Th2PaPuSe4 in #10 by r2SCAN+rVV10 => NN Pu–Se separation 2.90 Å, NN Pa–Se separation 2.91 Å, NN Th–Se separation 2.95 Å
YIr4Si2 in #136 by r²SCAN => NN Ir–Si separation 2.42 Å, NN Y–Si separation 2.91 Å
C17H13BrN4O2S in P-1 by r2SCAN+rVV10 => NN H–N separation 1.01 Å, NN C–H separation 1.08 Å, NN C–O separation 1.22 Å, NN C–N separation 1.31 Å, closest C–C contact distance 1.38 Å, NN C–S separation 1.73 Å
CsAuPb2 in #63 by r²SCAN => NN Au–Pb separation 2.94 Å, NN Cs–Pb separation 3.88 Å
La2NiPt3Zn4 in P-4m2 by r²SCAN => NN Ni–Zn separation 2.47 Å, NN Pt–Zn separation 2.47 Å, NN La–Pt separation 3.20 Å
NiAl2TeO6 in #15 by r2SCAN+U => NN Al–O separation 1.73 Å, NN Te–O separation 1.99 Å, NN Ni–O separation 2.02 Å
Sr2AuGa in #11 by r²SCAN => NN Au–Ga separation 2.64 Å, NN Sr–Au separation 3.21 Å, NN Sr–Ga separation 3.22 Å
Pd4AuGaP in P4/mmm by r²SCAN => NN Pd–P separation 2.42 Å, NN Au–Ga separation 2.78 Å